DFT results

r²SCAN predicts that the (113) surface of Ti3Mo3B4 in Amm2 has a surface energy of 3.20 J/m².
r²SCAN predicts that the (0001) surface of TbNi2Al in P63/mmc has an adsorption energy of CO by r2SCAN of -2.45 eV.